First-principles data

## zinc-blende GaP (#216), sulfur–cadmium defect pair (S_P–Cd_Ga), charge 0, atom: P with 3 Ga at 2.32 to 2.33 Å and 1 Cd at 2.48 Å, 2.5 Å from the defect
HSE06 ΔSCF on r2SCAN geometries results
remark: such values missed their lab check, which had only other elements; one k-point can split like atoms by about 0.3 eV
P 2p binding energy shift with respect to the pristine bulk: -0.41 eV

## zinc-blende InP, titanium substitutional on indium, charge +1, atom: P with 1 Ti at 2.40 Å and 3 In at 2.61 Å, 2.4 Å from the defect
PBEsol ΔSCF on r2SCAN geometries results
remark: such values missed their lab check, which had only other elements; one k-point can split like atoms by about 0.3 eV
P 2p binding energy shift with respect to the pristine bulk: 0.19 eV